Li2BaSi in Pmmn, (100) surface, d_slab = 4.7 Å | PBE | average nearest-neighbor distance ⟨dNN⟩: 2.730 Å | slab thickness between the outermost nuclei: 2.610 Å | minimum atomic pair distance r_min: 2.582 Å
ZrRuNiSi2 in I-4m2, (100) surface, d_slab = 3.8 Å | PBE | average nearest-neighbor distance ⟨dNN⟩: 2.332 Å | slab thickness between the outermost nuclei: 3.266 Å | minimum atomic pair distance r_min: 2.231 Å
InGaSeTe in R3m, sheet, 3 layers | PBE+D3(BJ) | average nearest-neighbor distance ⟨dNN⟩: 2.635 Å | vertical distance between the top and bottom atoms: 21.77 Å | mean interlayer spacing ⟨d⟩: 8.274 Å
MnCoF4 in Cmmm, (100) surface, 6.7 Å film | PBEsol (remark: not the ground state) | average nearest-neighbor distance ⟨dNN⟩: 1.998 Å | slab thickness between the outermost nuclei: 6.034 Å | minimum atomic pair distance r_min: 1.970 Å
WMoS2Se2 in Cm, 2D sheet, 1L nanosheet | r2SCAN+D3(BJ) | average nearest-neighbor distance ⟨dNN⟩: 2.444 Å | vertical distance between the top and bottom atoms: 3.221 Å | unit-cell parameter a: 3.236 Å | cell parameter along the b axis: 5.606 Å
YInN2 in P4/nmm, (100) surface, 8.6 Å film | PBE | average nearest-neighbor distance ⟨dNN⟩: 2.286 Å | slab thickness between the outermost nuclei: 6.687 Å | minimum atomic pair distance r_min: 2.252 Å
Pb4TeSSe2 in I4/mmm, (100) surface, 9.2 Å film | PBEsol | average nearest-neighbor distance ⟨dNN⟩: 2.946 Å | slab thickness between the outermost nuclei: 6.411 Å | minimum atomic pair distance r_min: 2.814 Å
CoAl in R-3m, (10-10) surface, d_slab = 3.9 Å | PBEsol | average nearest-neighbor distance ⟨dNN⟩: 2.349 Å | slab thickness between the outermost nuclei: 2.700 Å | minimum atomic pair distance r_min: 2.321 Å
GeSb2Te4 in R3m, 2D sheet, 1L nanosheet | r2SCAN+rVV10 | average nearest-neighbor distance ⟨dNN⟩: 2.962 Å | vertical distance between the top and bottom atoms: 11.08 Å | unit-cell parameter a: 4.220 Å
Sc2InAlN4 in R-3m, (11-20) surface, 7.9 Å film | PBEsol | average nearest-neighbor distance ⟨dNN⟩: 2.078 Å | slab thickness between the outermost nuclei: 6.668 Å | minimum atomic pair distance r_min: 1.923 Å
CoAuSi2 in Pmn21, (100) surface, 3.5 Å film | PBEsol | average nearest-neighbor distance ⟨dNN⟩: 2.217 Å | slab thickness between the outermost nuclei: 2.287 Å | minimum atomic pair distance r_min: 2.124 Å
RbKRe4As4 in C2/m, (010) surface, d_slab = 7.9 Å | LDA | average nearest-neighbor distance ⟨dNN⟩: 2.627 Å | slab thickness between the outermost nuclei: 6.798 Å | minimum atomic pair distance r_min: 2.365 Å